Computed values

rev-vdW-DF2 gives LiMgPtSb [F-43m] a volume of 17 Å³/atom. HSE06 predicts that AuLaSe<sub>2</sub> [Pnnm] (biaxially strained by -1.5% in the (010) plane) has a lowest optical phonon at the zone centre (negative if imaginary) of 25.62 cm⁻¹. HSE06 gives Nb<sub>3</sub>K<sub>2</sub>RbO<sub>9</sub> [P3m1] a calculated band gap of 3.8 eV. r²SCAN+D3(BJ) gives Sn2S3Te [P-3m1] (+1% biaxial strain in the (0001) plane) a lowest optical phonon at the zone centre (negative if imaginary) of 63.87 cm⁻¹. LDA gives WV [Fd-3m] (remark: doubtful) a mean Fermi velocity of 5.557 10⁵ m/s. AM05 gives Ti<sub>6</sub>Zr<sub>3</sub>CN<sub>2</sub> [C2/m] a density of states within about 0.4 eV of the Fermi level of 0.718 states/eV per atom. LDA predicts that NiZr<sub>2</sub>Si<sub>2</sub> [P4/mbm] has a calculated band gap of 0.0 eV. PBEsol gives Cd<sub>5</sub>BeS<sub>4</sub>Se<sub>2</sub> [Cm] a hole mass (harmonic mean over directions) of 0.337 m_e, a shear modulus (Hill average) of 18.99 GPa, a Young's modulus (Hill average) of 51.53 GPa, a Poisson's ratio (Hill average) of 0.357 and a longitudinal speed of sound in a polycrystal of 4.136 km/s. RS-DDH gives AlBN2 [Pmc21] (-3.6% biaxial strain in the (100) plane) a calculated smallest direct gap of 6.252 eV. r²SCAN+SOC predicts that antiperovskite Mg<sub>3</sub>NAs [Pm-3m] has a calculated smallest direct gap of 2.016 eV. r²SCAN+rVV10 gives Al<sub>5</sub>NbTi<sub>2</sub> [Pmmm] a formation energy of -0.4 eV/atom. PBEsol predicts that Ni<sub>2</sub>BaP<sub>4</sub> [Immm] has a formation energy of -0.8 eV/atom. PBEsol gives ZnMg<sub>3</sub>Te<sub>4</sub> [P-43m] (biaxially strained by +1.5% in the (111) plane) a lowest optical phonon at the zone centre (negative if imaginary) of 52.62 cm⁻¹, a mean electronic relative permittivity of 6.357, a long-wavelength refractive index (mean over directions) of 2.521 and a birefringence (extraordinary less ordinary index) of -0.010. PBEsol gives HP-bismuth trioxide (biaxially strained by -0.8% in the (0001) plane) an energy relative to the unstrained cell of 0.819 meV/atom and a mean in-plane stress, positive in tension of -1.104 GPa. PBEsol gives InTlCaBr<sub>3</sub>Cl [Cm] an electron effective mass of 0.56 m_e. TM gives PbSn<sub>2</sub>Si<sub>5</sub> [P-42m] a density of states within about 0.2 eV of the Fermi level of 0.020 states/eV per atom.